DFT results

amorphous Al2O3 with 7.2 F per nm², reaction Al* + 3 F* + 3 SiI4(g) → Al vacancy + AlI3(g) + 3 SiFI3(g) at a top Al atom (originally bonded to 2 O and 2 F), 1.11 nm² cell by ωB97M-V//r2SCAN+rVV10 (remark: r2SCAN+rVV10 missed its lab check on which materials etch; one patch of a glass that a learned potential made; the surface is metastable, as it has a lower form) => overall reaction energy per atom removed 2.40 eV
fluorinated rutile SnO2(110), with 9.3 F per nm², reaction Sn* + 4 F* + 4 Al(CH3)3(g) → Sn vacancy + Sn(CH3)4(g) + 4 AlF(CH3)2(g) at a top Sn atom (originally bonded to 5 O and 1 F), 1.29 nm² cell by ωB97M-V//r2SCAN+rVV10 (remark: r2SCAN+rVV10 missed its lab check on which materials etch; sensitive to the slab's thickness; the last uptake includes an O atom's return to its site) => overall reaction energy per atom removed 0.45 eV
fluorinated monoclinic ZrO2(-111) surface at a F coverage of 18.0 nm⁻², reaction Zr* + 4 F* + 2 PMe3(g) → Zr vacancy + ZrF4(PMe3)2(g) at a top Zr atom (originally bonded to already come out onto the surface, 6.4 Å from its site, and has 6 F), restructured surface, 1.33 nm² supercell by RPBE//r2SCAN+rVV10 (remark: not checked against measurements; the surface has many rebuilt forms, and lower ones may exist; the surface is metastable, as it has a lower form) => overall reaction energy per atom removed 0.25 eV
HfF4 in its bulk form [C2/c], etch reaction HfF4(s) + 2 H(Me2amd)(g) → HfF2(Me2amd)2(g) + 2 HF(g) (Me2amd = N,N'-dimethylacetamidinate) by HSE06-D3(BJ)//r2SCAN+rVV10 (remark: only r2SCAN+rVV10 has a lab check's verdict) => overall reaction energy per atom removed 2.91 eV